ZnInGaO4 (space group R3m), Au on In's site, ordered model, neutral / HSE06 hybrid DFT (remark: its small supercell probably lowers the symmetry) / Au–O distance to the 4 nearest O neighbors: 2.04 Å / longitudinal force constant ΦL(Au–O) for the 4 O atoms nearest to Au: 11.0 eV/Å² / interatomic distance r(Au–O) to the 5th closest O atom: 2.60 Å / bond-stretching force constant k between Au and its 5th closest O atom: 1.2 eV/Å² / interatomic distance r(Au–O) to the 6th closest O atom: 2.63 Å / bond-stretching force constant k between Au and its 6th closest O atom: 0.9 eV/Å²